Calculated properties

[PBE0-D3(BJ)] gas-phase reaction Zr(NMe2)3(dmae) → Zr(NMe2)3 + dmae, dmae: 2-dimethylaminoethoxo: length of the Zr-O bond to the dissociating ligand before dissociation = 1.999 angstrom, length of the Zr-N bond to the dissociating ligand before dissociation = 2.626 angstrom, total Mayer-Wiberg bond order to the leaving ligand = 1.02, q_Bader(leaving ligand) in the reactant = -0.65 e, unrelaxed electronic dissociation energy = 577 kJ/mol
[PBE0-D3(BJ)] gas-phase reaction ZrCl(OH)3 → ZrCl(OH)2 + OH: length of the Zr-O bond to the dissociating ligand before dissociation = 1.913 angstrom, total Mayer-Wiberg bond order to the leaving ligand = 1.03, relaxed bond force constant k_relaxed for the bond that dissociates = 323 N/m, q_Bader(leaving ligand) in the reactant = -0.65 e, unrelaxed electronic dissociation energy = 547 kJ/mol
[PBE0-D3(BJ)] gas-phase reaction ZrF(OMe)3 → ZrF(OMe)2 + OMe: length of the Zr-O bond to the dissociating ligand before dissociation = 1.916 angstrom, total Mayer-Wiberg bond order to the leaving ligand = 0.98, relaxed bond force constant k_relaxed for the bond that dissociates = 394 N/m, q_Bader(leaving ligand) in the reactant = -0.65 e, unrelaxed electronic dissociation energy = 501 kJ/mol
[PBE0-D3(BJ)] gas-phase reaction Zr(OH)4 → Zr(OH)3 + OH: length of the Zr-O bond to the dissociating ligand before dissociation = 1.932 angstrom, total Mayer-Wiberg bond order to the leaving ligand = 0.97, relaxed bond force constant k_relaxed for the bond that dissociates = 270 N/m, q_Bader(leaving ligand) in the reactant = -0.68 e, unrelaxed electronic dissociation energy = 543 kJ/mol